When intermetallic MoNi5 (P-62m) is calculated with OFR2, the ΔHf is 0.0 eV atom⁻¹.

We ran RPA@r2SCAN on intermetallic ZrCr2Mn (F-43m) and found that its ΔHf is 0.1 eV atom⁻¹.

When yttrium scandium indium nitride (YSc2InN) (P4/mmm) is calculated with WC, the ΔHf is -1.2 eV atom⁻¹.

When SrZn2P (I-4m2) is calculated with HSE06 hybrid DFT (remark: doubtful: it includes the strain energy of another functional's geometry), the ΔHf is -0.4 eV atom⁻¹.

When barium titanium sulfide (R-3c) is calculated with r2SCAN meta-GGA, the ΔHf is -1.9 eV atom⁻¹.

We ran MACE-MPA-0 (machine-learned potential) on intermetallic CaScLi2Ga2 (P-3m1) and found that its ΔHf is -0.3 eV atom⁻¹.

We ran r2SCAN meta-GGA on intermetallic YHfInGa (F-43m) and found that its ΔHf is -0.3 eV atom⁻¹.

We ran rev-vdW-DF2 on KH4WNS4 (I-4) and found that its ΔHf is -0.6 eV atom⁻¹.

We ran HSE06 hybrid DFT on strontium platinum silicide (SrPtSi3) (I4mm) and found that its ΔHf is -0.7 eV atom⁻¹.

When strontium gold arsenide (Sr2AuAs) (Fm-3m) is calculated with PET-OMat-S (machine-learned potential), the ΔHf is -1.0 eV atom⁻¹.

When strontium barium sulfide (Sr4BaS5) (I4/mmm) is calculated with MACE-MPA-0 (machine-learned potential), the ΔHf is -2.1 eV atom⁻¹.

We ran DFT-LDA on hafnium zirconium tin selenide (HfZrSn2Se8) (I-4m2) and found that its ΔHf is -0.7 eV atom⁻¹.